We ran HSE06 on the (100) surface plane of NbRhAs2 (Pnma, orthorhombic) (8.5 Å film) and found that its work function φ is 4.7 eV.

When the (110) surface plane of MgNbRuAl (F-43m, cubic) (17.7 Å film) is calculated with WC, the work function φ is 4.2 eV.

When a (100) surface slab of CaCu9Cd2 (about 8 Å thick, with Zn for the outermost Cd) is calculated with PBEsol, the work function φ is 4.5 eV.

When the (11-20) surface plane of Ni3AgAl4 (R3m, rhombohedral) (4.1 Å film) is calculated with r2SCAN (remark: doubtful: the cells may differ in a second way, such as a distortion that only some of them made, so their differences needn't come from the stated change), the work function φ is 4.3 eV.

When the (100) surface of BaMgGa3 (I-4m2) (6.8 Å film) is calculated with PBEsol, the work function φ is 3.6 eV.

We ran PBEsol on the (010) surface plane of HfZrGe2 (Pmc2_1, orthorhombic) (10.7 Å film) and found that its work function φ is 3.8 eV.

When neutral antisite Ta on the Mo sublattice in a sheet of TaMoSe4 (36-atom cell) is calculated with HSE06, the work function φ is 5.7 eV.

When the (10-11) surface plane of La2Pd6Sn (P-3m1, trigonal) (15.4 Å film) is calculated with r²SCAN+D3(BJ)-ATM, the work function φ is 2.8 eV.